Calculated properties

crystal	space group	method	result	experiment
hafnium diphosphide	Pnma	r2SCAN meta-GGA	density 8.11 g/cc; energy relative to competing phases 6 meV atom⁻¹; energy of cohesion 5.39 eV atom⁻¹; total DOS at the Fermi energy 0.11 per eV per atom	density = 8.165 g/cm³ (X-ray)
thallium indium gallium selenide TlIn₂GaSe₄	I222	r2SCAN+rVV10	density 6.39 g/cc; energy relative to competing phases 49 meV atom⁻¹; energy of cohesion 3.30 eV atom⁻¹	-
bismuth selenide	R3̄c	r2SCAN meta-GGA	density 6.91 g/cc; energy relative to competing phases 65 meV atom⁻¹; energy of cohesion 2.80 eV atom⁻¹	Bi2Se3 (R-3m): cohesive energy = 2.62 eV per atom (heats of formation); Bi2Se3 (paraguanajuatite, R-3m): density = 7.68 g/cm³ (single crystal)
copper(I) phosphide	P6₃/mmc	r2SCAN+rVV10	density 7.47 g/cc; energy relative to competing phases 79 meV atom⁻¹; energy of cohesion 4.00 eV atom⁻¹; total DOS at the Fermi energy 0.07 per eV per atom	Cu3P (Cu3As type): density = 7.15 g/cm³ (298 K)
RbLiGeF6	F-43m	r2SCAN meta-GGA	density 3.68 g/cc; energy relative to competing phases 60 meV atom⁻¹; energy of cohesion 4.20 eV atom⁻¹	-
iron indium nitride Fe₃InN	Pm3̄m	r2SCAN meta-GGA	density 8.12 g/cc; energy relative to competing phases 86 meV atom⁻¹; energy of cohesion 4.22 eV atom⁻¹; total DOS at the Fermi energy 0.17 per eV per atom	-
NiP₄Si₅	I4̄	r2SCAN meta-GGA	density 3.00 g/cc; energy relative to competing phases 13 meV atom⁻¹; energy of cohesion 4.39 eV atom⁻¹	-
intermetallic LuYTl₂	Fm3̄m	r2SCAN meta-GGA	density 10.63 g/cc; energy of cohesion 3.54 eV atom⁻¹; total DOS at the Fermi energy 0.687 per eV per atom	-
CsO₂PS	P1̄	r2SCAN+rVV10	density 3.35 g/cc; energy relative to competing phases 15 meV atom⁻¹; energy of cohesion 4.55 eV atom⁻¹	-
calcium indium nitride CaInN	P4/nmm	r2SCAN+rVV10	density 5.19 g/cc; energy of cohesion 3.95 eV atom⁻¹; total DOS at the Fermi energy 0.12 per eV per atom	-
BrNbOS	C2/m	r2SCAN+rVV10	density 4.31 g/cc; energy of cohesion 5.18 eV atom⁻¹	-
AsAu₂Ba₂Si	P6̄m2	r2SCAN meta-GGA	density 7.77 g/cc; energy relative to competing phases 33 meV atom⁻¹; energy of cohesion 3.94 eV atom⁻¹; total DOS at the Fermi energy 0.50 per eV per atom	-
potassium molybdenum sulfide K₂MoS₂	R3̄	r2SCAN meta-GGA	density 3.16 g/cc; energy of cohesion 3.50 eV atom⁻¹	-
Ba₄Cl₂O₃	P6̄2m	r2SCAN+rVV10	density 5.25 g/cc; energy relative to competing phases 189 meV atom⁻¹; energy of cohesion 4.96 eV atom⁻¹	-
TiOF2	Cmcm	r2SCAN+rVV10	density 3.68 g/cc; energy of cohesion 5.93 eV atom⁻¹	TiOF2 (cubic, Pm-3m): density = 3.09 g/cm³ (X-ray diffraction)
GePb₂S₄	C2/c	r2SCAN meta-GGA	density 4.99 g/cc; energy relative to competing phases 79 meV atom⁻¹; energy of cohesion 3.56 eV atom⁻¹	-
rubidium mercury scandium telluride RbHgScTe₃	Cmcm	r2SCAN meta-GGA	density 5.76 g/cc; energy of cohesion 3.04 eV atom⁻¹	-
Br₄GeLi₂	Fmm2	r2SCAN meta-GGA	density 3.81 g/cc; energy relative to competing phases 36 meV atom⁻¹; energy of cohesion 2.98 eV atom⁻¹	-
sodium platinum boride NaPtB	Pbam	DFT (PBEsol)	density 8.35 g/cc; total DOS at the Fermi energy 0.22 per eV per atom	-
Au9Cd2	P-1	r2SCAN meta-GGA	density 16.85 g/cc; energy relative to competing phases 1 meV atom⁻¹; energy of cohesion 3.11 eV atom⁻¹; total DOS at the Fermi energy 0.27 per eV per atom	-
MoO3·H2O	Cmcm	r2SCAN+rVV10	density 3.59 g/cc; energy of cohesion 4.78 eV atom⁻¹	H2MoO4 (phase not stated): density = 3.112 g/cm³
RbNbBrCl5	P1	r2SCAN+rVV10	density 3.27 g/cc; energy relative to competing phases 11 meV atom⁻¹; energy of cohesion 3.68 eV atom⁻¹	-
potassium lithium cadmium sulfide KLiCdS₂	I4̄m2	r2SCAN meta-GGA	density 3.16 g/cc; energy relative to competing phases 16 meV atom⁻¹	-
lithium barium germanide LiBaGe₂	Pnma	r2SCAN meta-GGA	density 4.71 g/cc; energy relative to competing phases 24 meV atom⁻¹; energy of cohesion 3.44 eV atom⁻¹; total DOS at the Fermi energy 0.50 per eV per atom	-